First-principles data

Task: estimate the LDA result for tetragonal Cu₃AgMo₂Ti₂ (P4mm) (remark: doubtful: it includes the strain energy of another functional's geometry).
Answer: formation energy 0.1 eV per atom

Q: What does r²SCAN give for tetragonal Na₂CsSbSe₄ (I4̄2m)?
A: The formation energy is -1.0 eV per atom.

Q: What does PET-OMat-S (machine-learned potential) give for monoclinic GaBi₂SbTe₆ (Cm) (remark: doubtful: it includes the strain energy of another functional's geometry)?
A: The formation energy is -0.2 eV per atom.

Q: What does PBEsol give for orthorhombic AlFeMn₁₄ (Amm2) (remark: doubtful)?
A: The formation energy is 0.0 eV per atom.

Q: What does SevenNet-0 (machine-learned potential) give for tetragonal Ti₂MgHfSb₂ (I4mm)?
A: The formation energy is -0.4 eV per atom.

Q: What does BLYP give for tetragonal Hf₂Ca₃Se₇ (I4/mmm) (remark: doubtful: it includes the strain energy of another functional's geometry)?
A: The formation energy is -1.5 eV per atom.

Q: What does r²SCAN give for monoclinic Ca₈Te₃SeCl₈ (C2/m)?
A: The formation energy is -2.2 eV per atom.

Task: estimate the r²SCAN result for tetragonal IrRb₂Br₅ (P4/mmm).
Answer: formation energy -1.3 eV per atom

Task: estimate the PBEsol result for orthorhombic Zr₃C₂N (Immm).
Answer: formation energy -1.3 eV per atom

Q: What does LDA give for rhombohedral BiCs₆SbSe₆ (R3m)?
A: The formation energy is -0.9 eV per atom.

Task: estimate the LAK result for tetragonal PtNi₂Ti (P4/mmm) (remark: doubtful: it includes the strain energy of another functional's geometry).
Answer: formation energy -0.6 eV per atom

Q: What does HSE06 give for hexagonal CoIrNb (P6₃/mmc)?
A: The formation energy is -0.3 eV per atom.

Task: estimate the r²SCAN result for HgSb2SeSCl2 (Cm).
Answer: formation energy -0.5 eV per atom

Task: estimate the r²SCAN result for MoC (P63/mmc).
Answer: formation energy 0.0 eV per atom
In the lab, MoC (phase not stated) shows a formation enthalpy of -8.368 kJ/mol (298 K).

Q: What does LDA give for rhombohedral YNa₂KCl₆ (R3)?
A: The formation energy is -2.2 eV per atom.

Task: estimate the PET-MAD-S 1.6 (machine-learned potential) result for orthorhombic Nb₃B₄ (Immm).
Answer: formation energy -0.9 eV per atom

Task: estimate the r²SCAN result for orthorhombic VLaSrO₄ (Cmcm).
Answer: formation energy -3.2 eV per atom

Task: estimate the HSE06 result for tetragonal MnPt₄Fe₅ (P4/mmm).
Answer: formation energy -0.4 eV per atom

Q: What does PBEsol+D3(BJ) give for tetragonal PbZn₂Te₄ (I4̄2m) (remark: doubtful: it includes the strain energy of another functional's geometry)?
A: The formation energy is -0.1 eV per atom.

Q: What does PBEsol give for monoclinic FeCaBaN₂ (C2/m)?
A: The formation energy is -0.7 eV per atom.

Task: estimate the PET-OMat-S (machine-learned potential) result for tetragonal AlNi₅ (P4/mmm).
Answer: formation energy -0.2 eV per atom

Task: estimate the HSE06 result for trigonal Ag₂SrSeTe (P3m1).
Answer: formation energy -1.0 eV per atom

Task: estimate the r²SCAN result for monoclinic CaSrTeO₅ (Cm).
Answer: formation energy -2.3 eV per atom

Task: estimate the PBEsol result for rhombohedral ZnCuRuSr (R3m).
Answer: formation energy 0.1 eV per atom

Task: estimate the PBEsol result for tetragonal GaRu₈ (I4/mmm).
Answer: formation energy 0.0 eV per atom

Task: estimate the PET-MAD-S 1.6 (machine-learned potential) result for tetragonal Rb₂Cd₂AsBi (P4mm).
Answer: formation energy -0.5 eV per atom

Q: What does r²SCAN give for tetragonal AgAuLu (I4mm)?
A: The formation energy is -0.7 eV per atom.

Task: estimate the OFR2 result for monoclinic CuRhF₆ (Cm) (remark: doubtful: it includes the strain energy of another functional's geometry).
Answer: formation energy -1.5 eV per atom

Task: estimate the PET-OMat-S (machine-learned potential) result for Au7Si (Fm-3m).
Answer: formation energy 0.1 eV per atom

Task: estimate the r²SCAN result for triclinic ordered K₀.₂₅Rb₀.₇₅LiTe (P1̄).
Answer: formation energy -1.3 eV per atom

Q: What does LDA give for Ba2SbSiAs (P21/m) (remark: doubtful: it includes the strain energy of another functional's geometry)?
A: The formation energy is -0.8 eV per atom.

Task: estimate the PBEsol result for cubic Ti₂LaKO₆ (Fm3̄m).
Answer: formation energy -3.1 eV per atom